## tetragonal Bi₂DyO₄Cl [P4/mmm, #123]
r2SCANh results
volumetric mass density: 8.52 g/cm^3
ΔE vs. competing phases: -86 meV per atom

## tetragonal SnGaIn₂ [P4/mmm, #123]
r2SCAN+rVV10 results
volumetric mass density: 7.18 g/cm^3
ΔE vs. competing phases: 103 meV per atom
atomisation energy per atom: 2.84 eV atom⁻¹
N(EF): 0.44 per eV per atom

## YHf3N4 [P63/mmc]
r2SCAN results
volumetric mass density: 11.55 g/cm^3
ΔE vs. competing phases: 39 meV per atom
atomisation energy per atom: 7.20 eV atom⁻¹
N(EF): 0.28 per eV per atom

## FeIrO4 [P2/c]
r2SCAN+U results
volumetric mass density: 8.27 g/cm^3
ΔE vs. competing phases: 56 meV per atom
N(EF): 0.38 per eV per atom

## monoclinic Cr₂MnK₂S₆ [C2/m, #12]
r2SCAN results
volumetric mass density: 3.01 g/cm^3
ΔE vs. competing phases: 3 meV per atom
atomisation energy per atom: 3.86 eV atom⁻¹

## orthorhombic ZnMgCa₂ [Cmcm, #63]
r2SCAN results
volumetric mass density: 2.52 g/cm^3
ΔE vs. competing phases: 11 meV per atom
atomisation energy per atom: 2.00 eV atom⁻¹
N(EF): 0.71 per eV per atom

## monoclinic ScBa₅O₆ [C2/m, #12]
r2SCAN results
volumetric mass density: 6.10 g/cm^3
ΔE vs. competing phases: 100 meV per atom
atomisation energy per atom: 5.41 eV atom⁻¹
N(EF): 0.15 per eV per atom

## rhombohedral Ta₄Li₂O₁₁ [R3̄c, #167]
r2SCAN results
volumetric mass density: 7.43 g/cm^3
ΔE vs. competing phases: 31 meV per atom
atomisation energy per atom: 6.88 eV atom⁻¹

## orthorhombic In₄IrBa [Pmma, #51]
rev-vdW-DF2 results
volumetric mass density: 8.57 g/cm^3
ΔE vs. competing phases: -9 meV per atom
N(EF): 0.33 per eV per atom

## monoclinic ErCs₃Te₃ [C2/m, #12]
HSE06 results
volumetric mass density: 4.17 g/cm^3
ΔE vs. competing phases: 17 meV per atom

## orthorhombic Sc₃AsS₂ [Immm, #71]
r2SCAN results
volumetric mass density: 4.06 g/cm^3
ΔE vs. competing phases: 6 meV per atom
N(EF): 0.46 per eV per atom

## orthorhombic MoNbB₃ [Cmcm, #63]
r2SCAN results
volumetric mass density: 7.61 g/cm^3
ΔE vs. competing phases: -6 meV per atom
atomisation energy per atom: 6.80 eV atom⁻¹
N(EF): 0.33 per eV per atom

## orthorhombic Nb₃SiTe₆ [Pnma, #62]
r2SCAN+rVV10 results
volumetric mass density: 6.81 g/cm^3
ΔE vs. competing phases: -2 meV per atom
atomisation energy per atom: 4.58 eV atom⁻¹
N(EF): 0.35 per eV per atom
experiment: density = 6.991 g/cm³ (orthorhombic, single crystal, calculated from X-ray cell)

## tetragonal CoNb₄Ge [P4/mcc, #124]
PBEsol results
volumetric mass density: 8.73 g/cm^3
ΔE vs. competing phases: 34 meV per atom
N(EF): 0.89 per eV per atom

## rhombohedral Ni₇Ca₂ [R3̄m, #166]
r2SCAN results
volumetric mass density: 6.51 g/cm^3
ΔE vs. competing phases: -3 meV per atom
atomisation energy per atom: 4.19 eV atom⁻¹
N(EF): 0.72 per eV per atom

## rhombohedral Al₇Mg₆ [R3̄m, #166]
r2SCAN results
volumetric mass density: 2.25 g/cm^3
ΔE vs. competing phases: 4 meV per atom
atomisation energy per atom: 2.74 eV atom⁻¹
N(EF): 0.37 per eV per atom